Calculated properties

beta-germanium nitride, wavelength: 589 / HSE06 with independent particles, at 589 nm / refractive index at 589 nm, if that lies below the direct gap, on HSE06's bands 2.09 / birefringence at 589 nm, if that lies below the direct gap, on HSE06's bands 0.029
tin sesquioxide (#148), wavelength: 589 / HSE06 with independent particles, at 589 nm / refractive index at 589 nm, if that lies below the direct gap, on HSE06's bands 1.97 / birefringence at 589 nm, if that lies below the direct gap, on HSE06's bands 0.045
orthorhombic lanthanum gallate (#62), wavelength: 589 / HSE06 with independent particles, at 589 nm / refractive index at 589 nm, if that lies below the direct gap, on HSE06's bands 2.05 / birefringence at 589 nm, if that lies below the direct gap, on HSE06's bands 0.025
Bi2O3 (Pccn), wavelength: 589 / HSE06 with independent particles, at 589 nm / refractive index at 589 nm, if that lies below the direct gap, on HSE06's bands 2.18 / birefringence at 589 nm, if that lies below the direct gap, on HSE06's bands 0.118